Simulation summary

| Formula | Symmetry | System | Theory | Remark | Result |
|---|---|---|---|---|---|
| Ni4Si(110) surface | I4/m | 15.3 Å slab | HSEsol | doubtful: it includes the strain energy of another functional's geometry | E_surf 2.64 J/m^2 |
| Li5IrO4 | C2/m | neutral Li vacancy (site 2 of 3), 30-atom cell | r2SCAN | - | density of states within about 0.4 eV of the Fermi energy 0.159 states/eV per atom; near-E_F spin polarization -94.75 %; net μ_spin per cell 7 μB; highest spin moment of any atom 1.538 μB |